Calculations on the band of the antisymmetric C-H stretch of CH3 bonded to C (6 modes per cell) at the reacting site after the step Si-H* + Hf(NEtMe)4 → Si-Hf(NEtMe)3* + HNEtMe on H-terminated Si(111) (one H per surface Si atom) (1.2 nm² cell) with rev-vdW-DF2 (remark: not checked against measurements; the product may have lower forms) yield an infrared intensity (per cell, field normal to the surface) of 35 km/mol.
With PBEsol, we obtain for the band of the rock of NH2 bonded to Si (mixed with the bend of NH bonded to two Si; 7 modes per cell) at the reacting site before the step N-MoF5* + N2H4 → N-MoF4(NHNH2)* + HF (earlier: MoF6 binds at N-H and loses F as HF; one surface proton had also moved) on β-Si3N4(0001) surface terminated with 6.0 NH2 and 6.0 NH per nm² (1.5 nm² cell) (remark: not checked against measurements; less sure, as it couples to atoms that were held; rough, from few k-points) an infrared intensity (per cell, summed over both in-plane directions) of 560 km/mol.
Calculations on the band of the N-C stretch of CH2 bonded to C and N (mixed with the N-C stretch of CH3 bonded to N; skeletal bend at Hf bonded to two N and two O; 2 modes per cell) at the reacting site after the step O-H* + O-Hf(NEtMe)3* → (O)2Hf(NEtMe)2* + HNEtMe (earlier: Hf(NEtMe)4 binds at O-H and loses NEtMe as HNEtMe) on amorphous SiO2 with 4.1 OH per nm² (1.5 nm² cell) with r2SCAN+rVV10 (remark: not checked against measurements; one small patch, and a learned potential made the glass; the product may have lower forms) yield an infrared intensity (per cell, field normal to the surface) of 8.6 km/mol.